DFT results

r2SCAN predicts that the (110) face of AsFrK$_2$ [No. 225] (d$_{slab}$ = 11.7 Å) has an ionization energy of 2.21 eV.

HSE03 gives the (110) face of BeCdO$_2$ [No. 122] (d$_{slab}$ = 4.9 Å) an ionization energy of 6.39 eV.

PBEsol predicts that the (100) surface of SrCu2SiS4 [I-42m] (12.3 Å film) has an ionization energy of 4.82 eV.

SOGGA gives the (11$\bar{2}$0) face of F$_6$LiRbSn [No. 149] (d$_{slab}$ = 8.1 Å) an ionization energy of 6.63 eV.

HSE06 predicts that the (100) face of AsCdCs$_2$H [No. 11] (d$_{slab}$ = 7.2 Å) has an ionization energy of 2.47 eV.

N12-SX predicts that the (110) face of AlAs$_3$In$_2$ [No. 36] (d$_{slab}$ = 12.4 Å) has an ionization energy of 5.41 eV.

LDA predicts that the (10-11) surface of BaBi2O6 [P-31m] (11.1 Å film) has an ionization energy of 6.89 eV.

LAK gives the (010) surface of Pb2Cd2SnSe5 [R-3m] (8.4 Å film) an ionization energy of 4.83 eV.